Calculated properties

formula, space group, system, method, remark, result
gas-phase dissociative ionization e⁻ + SeH(OSiMe3) → SeH⁺ + OSiMe3 + 2 e⁻, -, -, B2GP-PLYP-D3(BJ)//ωB97X-D3(BJ), not checked against measurements, thermodynamic threshold (T = 0 K) 12.43 eV
gas-phase dissociative ionization e⁻ + Hf(NMe2)3(NSi2H6) → Hf(NMe2)3⁺ + NSi2H6 + 2 e⁻, -, -, PBE0-D3(BJ)//ωB97X-D3(BJ), not checked against measurements, thermodynamic threshold (T = 0 K) 10.24 eV
amorphous InGaZn4O7 capped with amorphous Al2O3, -, O atom (bonded to 3 Al at 1.85 to 1.94 Å; 5.0 Å from the defect's centre; 0.6 Å into the amorphous Al2O3 from the interface) at an O vacancy (charge +2; 1.0 Å into the amorphous InGaZn4O7 from the interface) in a stack, HSE06 ΔSCF, atoms' shifts narrowly missed their lab check; one small model of the interface; includes a wider rearrangement of the stack, O 1s CLS vs. the same atom with the defect absent 1.14 eV
"AlSb (110) surface, otherwise clean", -, "reaction H2(g) + Cl* → H* + HCl(g) (exchange with a surface group; the molecule's H atom bonds to the surface group's Cl atom, and the rest of the molecule stays on the surface) at a surface Al atom, a neighbouring Sb bears H, 1.61 nm² cell", transition-state theory on HSE06-D3(BJ)//r²SCAN+rVV10, not checked against measurements, log10 of the reaction rate per free site in s⁻¹ from the gas at 1 Torr and 400 °C -8.8; log10 of the reaction rate per free site in s⁻¹ from the gas at 1 Torr and 550 °C -6.4; log10 of the reaction rate per free site in s⁻¹ from the gas at 1 Torr and 700 °C -4.8
α-cristobalite SiO2(101) surface with a single-silanol density of 4.9 nm⁻², -, "reaction O-SiH(NMe2)2* + NH3 → O-SiH(NH2)(NMe2)* + HNMe2 (co-reactant's ligand exchange; following O-H* + SiH(NMe2)3 → O-SiH(NMe2)2* + HNMe2; the grafted Si is bonded to one O of the surface), 1.63 nm² cell", r²SCAN+rVV10, this method missed its lab check on barriers; a higher saddle may lie on the way; the saddle covers only a later part of the step; the saddle covers only part of the step; the saddle may be that of another motion, reverse barrier from the adsorbed products 0.54 eV
amorphous indium gallium zinc oxide with an atomic ratio of In:Ga:Zn = 2:1:3, -, "Zn atom (bonded to 4 O; to 5 O without the defect; 2.32 Å from the defect) at an O vacancy (charge 0; the missing O was bonded to 3 In and 1 Zn; nearest metals In at 1.9 Å, Zn at 2.3 Å, In at 2.4 Å, In at 2.5 Å and Zn at 2.8 Å)", HSE06 on r²SCAN geometries, such values missed their lab check; a learned potential made the glass; it may ionize in a larger cell, C_Q(⁶⁷Zn) -21.4 MHz
one Ga atom on a free-standing 1H-MoSe2 sheet with an O impurity on one Se site of the upper surface, -, at the transition state for passing through, r²SCAN+rVV10, -, z (mid-plane of the sheet = 0) -0.80 angstrom; net atomic charge of Ga from Bader analysis 0.61 e; Ga magnetic moment (Hirshfeld) 0.06 μ_B; total magnetization 1 μ_B; shortest Ga–Se distance d_min 2.26 angstrom; shortest Ga–Mo distance d_min 2.45 angstrom
"C adatom on the hollow site with a dangling bond and three Si back-bonds, near the SiO2 interface on polar 4H-SiC faces (model 3)", -, "0.5 Å into the amorphous SiO2 from interface 1, the Si face, (0001), of 4H-SiC against SiO2, total charge 0, reaction: C-H → H in one of that atom's back bonds", RPBE + transition-state theory with a kT/h prefactor, one path at one site in one model; the same calculation in HSE06 missed its lab check, log10 of the forward rate constant (s⁻¹) from the ZPE-corrected barrier at 125 °C -36.5; log10 of the forward rate constant (s⁻¹) from the ZPE-corrected barrier at 400 °C -16.1
Ti5Si3, P6_3/mcm, "rhodium at the silicon position, rich limits set by the pure elements or spontaneous vacancies, ignoring other compounds", PBEsol on r²SCAN geometries, not checked against measurements, heat of solution of bulk rhodium at the Ti-rich limit -0.87 eV; heat of solution of bulk rhodium at the Si-rich limit 1.37 eV
C2H4 on the unhydroxylated clean wz-ZnO(10-10) surface, -, "coverage 0.75 per nm², intact", r²SCAN+rVV10, -, deformation energy of the substrate 0.17 eV; adsorbate distortion energy 0.02 eV; interaction energy of the deformed adsorbate and surface -1.05 eV; change in nonlocal dispersion energy on adsorption -0.20 eV; adsorption ΔZPE 0.06 eV; highest adsorbate harmonic frequency 3213 cm^-1
amorphous indium gallium zinc oxide with an atomic ratio of In:Ga:Zn = 2:1:1, -, "In atom (bonded to 5 O; to 6 O without the defect; 2.52 Å from the defect) at an O vacancy (charge +2; the missing O was bonded to 3 In and 1 Ga; nearest metals In at 2.2 Å, In at 2.3 Å, Ga at 2.4 Å, In at 2.5 Å and In at 3.3 Å)", r²SCAN, "not checked against measurements; a learned potential made the glass; without the cell's charged background, about 0.2 eV higher per unit of positive charge; with the core hole its sign may differ", initial-state contribution to the In 1s binding energy shift from the average over In atoms in the defect-free film 0.45 eV; initial-state In 1s core-level shift (CLS) from the same atom's binding energy in the pristine structure 0.19 eV
SiH2CH3–H bond-breaking step SiH3CH3* → SiH2CH3* + H* on Si-terminated TaSi2(10-12) with 7.9 CH3 nm⁻² preadsorbed, -, 1.53 nm² cell, harmonic transition-state theory on r²SCAN+rVV10//rev-vdW-DF2, "the same calculation in rev-vdW-DF2 missed its lab check on clean surfaces' barriers; the surface itself rearranges; the layer rearranges into a higher form than its reference, and a lower one may exist; an adsorbed state may be short-lived; the layer has a lower arrangement that the search missed; counts from the reactant's rearranged layer; the top may be too high, as its layer is in a higher form than the reactant's; only an estimate, as no saddle converged", "log10(k_rev/s⁻¹) at 300 °C, per site at unit coverages 6.1"
bare SnO2 rutile (110) surface, -, "Hf atom (in C9H17HfN2; bonded to 2 N and 5 C, and to O of the surface) of reacted HfCp(NMe2)3 (split into C9H17HfN2 (on O) and C2H6N (on Sn)), coverage 0.78 per nm²", r²SCAN on r²SCAN+rVV10 geometries, other products may be lower, "ground-state q_Bader(Hf) 2.34 e; Q_Bader of Hf (final state, incl. core-hole charge) 2.29 e; extra electrons in the adsorbate's Bader volumes with the core hole relative to the ground state (overestimate of charge transfer) 0.32"
"InP (110) surface, otherwise clean", -, "reaction C(CH3)3* → H* + CH2C(CH3)2(g) (β-hydride elimination; the group's β H atom goes to a surface P atom that is bonded to its site) at two bonded surface atoms (In-C(CH3)3 and bare P), 1.47 nm² cell", RPBE//r²SCAN+rVV10, not checked against measurements, energy of reaction to the separated products 0.16 eV
amorphous In-Ga oxide (In:Ga = 3:1), -, "O atom (bonded to 3 In; 3.99 Å from the defect) at an O vacancy (charge +2; the missing O was bonded to 3 In and 1 Ga; nearest metals In at 2.2 Å, Ga at 2.2 Å, In at 2.3 Å, In at 2.5 Å and In at 3.3 Å)", LAK on r²SCAN geometries, such values missed their lab check; a learned potential made the glass; the structure isn't a minimum in HSE06, electric quadrupole coupling constant C_Q of the O-17 nucleus 4.57 MHz
bare TiO2 rutile (110) surface, -, "surface O atom (bonded to 2 Ti, and to Hf of the adsorbate; level with the adsorbate-free surface's top heavy atom; one of 2 alike) beside reacted Hf(NMe2)4 (split into C6H18HfN3 (on O and Ti) and C2H6N (on Ti)), coverage 0.87 per nm²", HSE06 ΔSCF on r²SCAN+rVV10 geometries, "its lab check passed, but had no case like this; other products may be lower", "O 1s BE (vs. E_vac of the adsorbate-free surface, one-point calibration to experiment) 535.95 eV; O 1s core-level shift with respect to the substrate line -0.19 eV"
GaN, P63mc, "cleavage through a sheet of interstitial Li in the (10-10) plane, wurtzite structure, 1.51 Li per nm² or 1 per 4 primitive cells of the plane, neutral cell, cut between atomic planes 1.84 Å apart, with Ga and N outermost on both sides", r²SCAN, -, energy per unit area to pull the two halves far apart without relaxation 4.173 J/m^2
NbSi2, P6_222, "unsupported Ø 0.82 nm nanowire with [10-10] axial orientation, made, 30 atoms per repeat, as Nb10Si20", RPBE on rescaled r²SCAN geometries, not checked against measurements, E − E_bulk per atom at 0 K 0.803 eV atom⁻¹; surface excess energy based on nominal area at 0 K 1.77 J/m^2
the third transition state in the aqueous cleavage of the Si-N bond of Si(OH)3-NHSi(OH)3 (a cluster model of silicon nitride) by H3PO4, -, "3 further explicit waters, etchant at 1 mol/L, associative path; at this point: Si-N breaks and H transfer", B3LYP-D4/C-PCM, -, Si-N bond distance (bond to the leaving group) 2.046 angstrom; imaginary-mode frequency ν_i (magnitude) 427 cm^-1
wurtzite AlN, P6_3mc, "sulfur at the nitrogen position adjacent to silicon at the aluminum position, charge 0, C1 but nearly Cs symmetry", HSE06 at r²SCAN's lattice, -, average Si–N bond length over 3 bonds to the defect Si 1.812 angstrom
adsorbate-free Ti(0001), -, "O atom (in C5HF4O2; bonded to C, and to 3 Ti of the surface; one of 2 alike) of reacted hexafluoroacetylacetone (enol) (split into C5HF4O2 (on Ti), 2 × F (on Ti) and H (on Ti)), coverage 0.84 per nm²", r²SCAN+rVV10, other products may be lower, d_O-C 1.38 angstrom; d_min(O_ads–Ti_surf) 2.05 angstrom; longest O–Ti bond length to the surface 2.17 angstrom; height z (z = 0 at the top heavy atom of the adsorbate-free surface) 1.3 angstrom
oxidation of the Si–Si bond in the silicon cluster model Si(SiH3)(OH)2-SiH3 by HO2⁻ in aqueous solution, -, "4 further explicit waters, etchant at 1 mol/L, multistep oxidation", ωB97M-V/SMD//B3LYP-D4, this method missed its lab check, "relative electronic energy of the pre-reactive complex (separated reactants set to zero) -72.1 kJ mol⁻¹; relative electronic energy of TS1 (Si–O bond forming, separated reactants = 0) -53.2 kJ mol⁻¹; electronic energy of the intermediate adduct with respect to the isolated reactants -67.4 kJ mol⁻¹; ZPE-uncorrected electronic energy of TS2 relative to separated reactants, Si-O forming, Si-Si and O-O breaking plus H transfer -52.6 kJ mol⁻¹; ΔE_elec of the product complex vs. separated reactants -621.4 kJ mol⁻¹"
gas-phase dissociation Co(EtCp)H → CoH + EtCp, -, -, CCSD(T)//ωB97X-D3(BJ), not checked against measurements; spin-contaminated, bond dissociation energy at 0 K 3.65 eV
excess carbon atom in a-Ru80P20, -, "in one cell, at the most stable site, with nearby atoms Ru 2.00, Ru 2.01, Ru 2.02, Ru 2.08, Ru 2.10, Ru 2.24 Å away, without zero-point energy", RPBE on rescaled r²SCAN geometries, not checked against measurements; a learned potential made the glass, "heat of solution per atom at the most favorable site, relative to diamond 0.46 eV"
amorphous indium gallium zinc oxide with an atomic ratio of In:Ga:Zn = 10:1:1, -, "In atom (bonded to 6 O at 2.10 to 2.24 Å), defect-free, quenched sample 7", r²SCAN with semicore states, "such values missed their lab check, which had only other elements; a learned potential made the glass", ¹¹⁵In C_Q 256 MHz
oxidation of the Ge–Si bond in SiGe (modeled by the cluster GeH(SiH3)(OH)-SiH3) by H2O2 combined with HCl in aqueous solution, -, "3 further explicit waters, etchant at 1 mol/L, its parts already together, multistep oxidation", ωB97M-V/C-PCM//B3LYP-D4, this method missed its lab check, Gibbs energy ΔG of the post-reactive complex relative to the reactants at infinite separation (25 °C) -451.2 kJ mol⁻¹
Langmuir–Hinshelwood step Si2H6* + Cl* → SiH3SiH2* + HCl* on the (111) surface of Ir precovered with 7.8 Cl per nm², -, 1.03 nm² cell, r²SCAN+rVV10//rev-vdW-DF2, "the same calculation in rev-vdW-DF2 missed its lab check on clean surfaces' barriers; a bond is so stretched that an adsorbate may be little more than its pieces; the layer rearranges into a higher form than its reference, and a lower one may exist; the search may have missed a lower arrangement of the layer; no saddle was found on the path", peak energy of the proposed pathway relative to the adsorbed products at infinite separation 1.47 eV
Mo, Im-3m, substitutional beryllium dopant, RPBE on r²SCAN geometries, not checked against measurements, Be defect formation energy (reference: elemental bulk Be) 0.57 eV
"La2O3(0001) (hexagonal phase, clean surface)", -, "F atom (bonded to 3 La of the surface; F-surface La 2.38 to 2.65 Å) of reacted hexafluorobutadiene (split into 3 × F (on La) and C4F3 (on La and O)), coverage 0.83 per nm²", HSE06 ΔSCF on r²SCAN+rVV10 geometries, "not checked against measurements; other products may be lower; a little less sure, as it converged slowly", "F 1s core-level shift vs. gas-phase C4F6 (F bonded to C, F–C bond length 1.31 Å) -5.97 eV"
surplus Ir atom in BPSG with three B and two P atoms per 14 Si atoms, -, "charge 0, mean over cells", r²SCAN+rVV10 on r²SCAN geometries, not checked against measurements; the glass is a bond-switching model, barrier to diffuse 10 Å from its lowest-energy site 2.55 eV
4H-SiC, -, "antisite carbon on the silicon sublattice adjacent to vanadium at the silicon position, 4H polytype, charge 0, spin 1/2, on the quasi-cubic site of Si and the quasi-cubic site of Si, about C1 symmetry, nucleus: Si with 4 C at 1.87 to 1.89 Å, 3.06 Å from the atom with the most spin", r²SCAN on HSE06 geometries, -, net spin within the atom's Voronoi cell 0.011 electrons
W_Ga point defect close to the interface of amorphous Al2O3 on amorphous InGaZnO4, -, "0.6 Å into the amorphous InGaZnO4 from interface 2, at a site bonded to 5 O", HISS, one site in one model; shallow levels aren't counted, stable charge state at the a-InGaZnO4 VBM 3 e; q at E_F = E_CBM of amorphous InGaZnO4 2 e